DFT results

* HfIn<sub>2</sub>O<sub>7</sub>Si (space group Cm, #8), +1.6% uniaxial strain along [001], other dimensions held: HLE17 calculated minimum direct band gap 3.681 eV
* Co<sub>6</sub>NiTi (space group I4/mmm, #139): PBEsol+DMFT long-time d-shell moment in the paramagnet (maximum over sites) 0.518 Bohr magnetons, max. d-shell μ<sub>inst</sub> 1.615 Bohr magnetons, QP mass enhancement 1.950
* InLaMgSe<sub>2</sub>Te (space group Pm, #6): rev-vdW-DF2 calculated electronic band gap 1.41 eV
* In3Al2PSb4 (space group C2): PBEsol median photon energy hν for optical transitions 3.048 eV, m<sub>h</sub>* (harmonic average over directions) 0.079 m0